First-principles data

Compound; Space group; System; Method; Remark; Result
CsRbO; F-43m; -; DFT-r2SCAN; -; E_f -1.07 eV per atom
CoAuZn3; P3m1; -; MACE-MPA-0 (machine-learned potential); -; "GH 34.43 GPa; Young's modulus (Voigt–Reuss–Hill average) 92.22 GPa; stiffness matrix element C11 140.4 GPa; stiffness matrix element C12 77.67 GPa; stiffness matrix element C13 61.25 GPa; stiffness matrix element C33 181.3 GPa"
Ni2Ge; P6_3/mmc; -; DFT-PBE; -; N(E) within ~0.2 eV of EF 0.601 states/eV per atom
MoRu; P-6m2; -; DFT-r2SCAN; -; "N(E) within ~0.2 eV of EF 0.844 states/eV per atom; mean Fermi velocity ⟨vF⟩ 5.292 10⁵ m/s"
TiVMoN3; P3m1; at 2 GPa; DFT-PBEsol; -; N(E) within ~0.2 eV of EF 0.499 states/eV per atom
RhCu; P-6m2; -; DFT-r2SCAN; -; E_f 0.08 eV per atom
NbSiC2; P6_3mc; -; PET-OMat-S (machine-learned potential); without LO-TO splitting; highest phonon wavenumber at q = 0 (without LO–TO splitting) 695 cm-1
SrMnSbF; P4/nmm; -3% uniaxial strain along [001]; DFT-PBEsol; -; calculated minimum direct band gap 0.583 eV